Within hybrid DFT (HSE06), monoclinic Ge2MgNa4Se6(001) in C2 (half a plane of Na termination above Se, from the bulk band edges) is found to have an electron affinity of 1.24 eV. The Sc-N pair (ScHf–NO) in m-hafnium oxide was studied in DFT (r2SCAN) (remark: N_O–Sc_Hf(+3) has rearranged away from the named sites), where its binding energy (positive if they attract) (N_O(+4) + Sc_Hf(-1) → N_O–Sc_Hf(+3)) equals 1.43 eV. Within DFT (r2SCAN), a neutral Al monovacancy (VAl) in tetragonal Al4Sr in I4/mmm (4e (0, 0, 0.38), Al-rich environment) is found to have a unrelaxed formation energy of 1.26 eV. H in an interstitial position (H_i) in cubic ordered Ga0.25Al0.75P in P-43m was studied in r²SCAN with HSE06 band edges, where its transition level above valence band (+1/-1) equals 1.33 eV and its transition level below conduction band (+1/-1) equals 0.98 eV.